Calculated properties

r2SCAN run on cubic Ge (Fd-3m), carbon interstitial at the 90° Shockley partial, Burgers vector 1/6⟨112⟩, line along ⟨110⟩, glide plane (111), core structure: glide set, with the double-period reconstruction, one defect per 16.1 Å of line (remark: not checked against measurements) finished: Fermi level above the bulk VBM at which the defect in the bulk changes between charge states +1 and 0 = 0.17 eV
r2SCAN run on cubic SiC (F-43m), Na_i at the 90° C-core Shockley partial, Burgers vector 1/6⟨112⟩, line along ⟨110⟩, glide plane (111), core structure: glide set, with the double-period reconstruction, one defect per 12.3 Å of line (remark: not checked against measurements) finished: ε(+1/0) − E_VBM,bulk at the core = 1.56 eV